{"compound": "Ga(CH3)F2···Ga(CH3)2F product complex formed by gas-phase ligand exchange between GaF3 and Ga(CH3)3", "system": "S = 0", "method": "ωB97X-D3(BJ)", "Ga-F bond length (bond that breaks during the reaction) [angstrom]": 1.91, "Ga-F Mayer bond order (bond broken by the reaction)": 0.54, "Ga-C bond length (bond that breaks during the reaction) [angstrom]": 4.48, "Ga-C Mayer bond order (bond broken by the reaction)": 0.00, "Ga-C bond distance (bond that forms during the reaction) [angstrom]": 1.93, "Mayer bond order of the Ga–C bond formed in the reaction": 1.12}
{"compound": "the transition state of the gas-phase protolysis GaHF2 + H2 → GaH2F + HF", "system": "singlet path", "method": "ωB97X-D3(BJ)", "length of the breaking Ga–F bond [angstrom]": 1.98, "Mayer bond index of the breaking Ga···F bond": 0.50, "interatomic distance of the H–H bond undergoing cleavage [angstrom]": 1.05, "Mayer BO (H-H, breaking)": 0.41, "length of the developing gallium–hydrogen bond [angstrom]": 1.76, "BO_Mayer(Ga–H) of the forming bond": 0.52}